| Formula | Space group | Case | Functional | Lattice constant a [Å] | Lattice constant c [Å] | Density [g/cm³] | Mean distance to the nearest neighbour [Å] | Shortest distance from Si to its first shell of neighbours [Å] | Longest distance from Si to its first shell of neighbours [Å] |
|---|---|---|---|---|---|---|---|---|---|
| GeSi5 | I-4m2 | external pressure of 1 GPa | r²SCAN | 3.860 | 16.34 | 2.906 | 2.356 | 2.350 | 2.382 |